Computed values

Q: What does rev-vdW-DF2 give for a bilayer of α-In2Se3-type Ga2S3 (fourfold side down) sliding from AbBcA BaAcB to AbBcA CbBaC stacking (sites labeled bottom to top, uppercase for anions and lowercase for cations) (remark: not checked against measurements; this method probably binds layers somewhat too strongly)?
A: The interlayer binding energy (in AbBcA BaAcB stacking) is 16.54 meV/Å².

Q: What does LDA give for a bilayer of GaSe-type GaInS2 (S-Ga-In-S from the bottom) on GaSe sliding from AbbA BccB to AbbA CaaC stacking (site order bottom to top, uppercase = anion, coherently strained layers) (remark: not checked against measurements; the LDA lacks long-range dispersion)?
A: The interlayer binding energy (in AbbA BccB stacking) is 9.06 meV/Å².

Q: What does optB86b-vdW give for a stack of α-In2Se3 (fourfold side down), α-In2Se3 (fourfold side up) and α-In2Se3 (fourfold side down) (bottom to top) in AbBcA BaCcB CaAbC stacking (sites labeled bottom to top, uppercase for anions and lowercase for cations) (remark: not checked against measurements; sensitive to the choice of valence shells)?
A: The per-interface interlayer cohesive energy is 19.45 meV/Å².

Task: estimate the optB86b-vdW result for a bilayer of H-MoSeTe (Se-Mo-Te from the bottom) on H-MoSeTe (Te-Mo-Se from the bottom) sliding from AbA BcB to AbA CaC stacking (sites labeled bottom to top, uppercase for anions and lowercase for cations) (remark: not checked against measurements; sensitive to the choice of valence shells).
Answer: interlayer binding energy 25.54 meV/Å², sliding energy barrier 20.12 meV per unit cell, areal sliding energy barrier 2.004 meV/Å² and τ_max for interlayer sliding 516 MPa

Q: What does optB86b-vdW give for a ZrSSe (S-Zr-Se from the bottom) on HfSe2 bilayer sliding from AbC AcB to AbC BaC stacking (site order bottom to top, uppercase = anion, coherently strained layers) (remark: not checked against measurements; sensitive to the choice of valence shells)?
A: The work of separation of the AbC BaC stacked bilayer is 20.98 meV/Å², the sliding barrier per cell (AbC BaC start) is 14.06 meV per unit cell, the sliding barrier normalized by interface area, out of AbC BaC stacking is 1.174 meV/Å², the sliding barrier per cell (AbC AcB start) is 10.41 meV per unit cell and the maximum interlayer shear stress for sliding out of AbC BaC stacking is 260 MPa.

Q: What does optB86b-vdW give for 4-layer GaS with AbbA CaaC AccA CaaC stacking (sites labeled bottom to top, uppercase for anions and lowercase for cations) (remark: not checked against measurements; this method probably binds layers somewhat too strongly)?
A: The per-interface interlayer cohesive energy is 19.19 meV/Å².

Q: What does optB86b-vdW give for an 8-layer stack of WSe2 in AbA BcB CaC AbA BcB CaC AbA BcB stacking (sites lettered from the bottom, anions in capitals) (remark: not checked against measurements; sensitive to the choice of valence shells)?
A: The per-interface interlayer cohesive energy is 24.88 meV/Å².

Task: estimate the LDA result for an antiparallel bilayer of GaSe-type AlSe on GaSe sliding from AbbA BaaB to AbbA CbbC stacking (site order bottom to top, uppercase = anion, coherently strained layers) (remark: not checked against measurements; the LDA lacks long-range dispersion).
Answer: interlayer binding energy (in AbbA BaaB stacking) 8.50 meV/Å²

Q: What does rev-vdW-DF2 give for a bilayer of GaSe-type GaInS2 (S-In-Ga-S from the bottom) on GaSe-type GaInS2 (S-Ga-In-S from the bottom) sliding from AbbA BaaB to AbbA CbbC stacking (sites labeled bottom to top, uppercase for anions and lowercase for cations) (remark: not checked against measurements; this method probably binds layers somewhat too strongly)?
A: The interlayer binding energy (in AbbA BaaB stacking) is 15.96 meV/Å², the sliding barrier out of AbbA BaaB stacking is 15.00 meV per unit cell, the sliding barrier per area (out of AbbA BaaB stacking) is 1.242 meV/Å² and the interlayer sliding barrier from the AbbA CbbC stacking is 13.84 meV per unit cell.

Task: estimate the r²SCAN+rVV10 result for the 2D heterojunction of monolayer ZrSe2 and polar α-In2Se3-structured monolayer Al2Se3 (1×1 on 1×1, polar layer lattice-matched by strain and polarized toward ZrSe2, contact on its tetrahedral side) (remark: not checked against measurements; rough, as the gap is nearly or fully closed).
Answer: interlayer binding energy 16.31 meV/Å², vdW gap d_vdW (atomic plane to atomic plane) 3.190 Å, ΔV (vacuum above minus vacuum below) 1.756 V and areal density of electrons transferred from the polar layer to ZrSe2 4.01 ×10¹² cm⁻²

Q: What does r²SCAN+rVV10 give for a bilayer of GaSe-type Ga2SSe (Se-Ga-Ga-S from the bottom) on ZrS2 sliding from AbC AccA to AbC BaaB stacking (sites lettered from the bottom, anions in capitals, strained to a common lattice) (remark: not checked against measurements)?
A: The interlayer binding energy (in AbC AccA stacking) is 16.42 meV/Å², the sliding energy barrier per cell from AbC AccA stacking is 20.25 meV per unit cell, the sliding barrier per area out of AbC AccA stacking is 1.736 meV/Å² and the E_barrier for interlayer sliding out of AbC BaaB stacking is 5.80 meV per unit cell.

Q: What does LDA give for a bilayer of H-MoSTe (Te-Mo-S from the bottom) on MoSe2 sliding from AbA BcB to AbA CaC stacking (site order bottom to top, uppercase = anion, coherently strained layers) (remark: not checked against measurements; the LDA lacks long-range dispersion)?
A: The interlayer binding energy Eb (AbA CaC stacking) is 13.54 meV/Å².

Task: estimate the optB86b-vdW result for WS2 with 4 layers in the bottom-to-top sequence AbA, CaC, AcA, CbC (sites labeled bottom to top, uppercase for anions and lowercase for cations) (remark: not checked against measurements; this method probably binds layers somewhat too strongly).
Answer: per-interface interlayer cohesive energy 25.15 meV/Å²

Q: What does optB86b-vdW give for a 5-layer stack of MoS2 in AbA CaC AcA CbC BcB stacking (sites lettered from the bottom, anions in capitals) (remark: not checked against measurements; this method probably binds layers somewhat too strongly)?
A: The per-interface interlayer cohesive energy is 25.28 meV/Å².

Task: estimate the optB86b-vdW result for a bilayer of GaSe-type GaInSe2 (Se-Ga-In-Se from the bottom) sliding from AbbA BccB to AbbA CaaC stacking (sites labeled bottom to top, uppercase for anions and lowercase for cations) (remark: not checked against measurements; sensitive to the choice of valence shells).
Answer: interlayer binding energy (in AbbA BccB stacking) 18.94 meV/Å², sliding barrier (out of AbbA BccB stacking) 19.15 meV per unit cell, sliding barrier per area (out of AbbA BccB stacking) 1.459 meV/Å², sliding barrier (out of AbbA CaaC stacking) 14.82 meV per unit cell and peak interlayer shear stress (out of AbbA BccB stacking) 319 MPa

Task: estimate the LDA result for WSSe (S-W-Se upward) sliding atop WSSe (Se-W-S upward) from AbA BcB to AbA CaC stacking (under +2% biaxial strain, stacking listed bottom to top, anions in uppercase) (remark: not checked against measurements; the LDA lacks long-range dispersion).
Answer: interlayer binding energy 12.87 meV/Å²

Task: estimate the optB86b-vdW result for a 4-layer stack of GaSe in AbbA CaaC AccA CaaC stacking (sites lettered from the bottom, anions in capitals) (remark: not checked against measurements; sensitive to the choice of valence shells).
Answer: per-interface interlayer cohesive energy 18.63 meV/Å²

Task: estimate the optB86b-vdW result for a parallel bilayer of CdI2-type ZnI2 sliding from AbC AbC to AbC BcA stacking (sites labeled bottom to top, uppercase for anions and lowercase for cations) (remark: not checked against measurements; sensitive to the choice of valence shells).
Answer: Eb in AbC AbC stacking 16.85 meV/Å², sliding activation energy out of AbC AbC stacking 17.81 meV per unit cell, energy barrier per unit area for interlayer sliding away from AbC AbC stacking 1.266 meV/Å², sliding energy barrier from AbC BcA stacking 12.13 meV per unit cell and interlayer shear strength τs out of AbC AbC stacking 247 MPa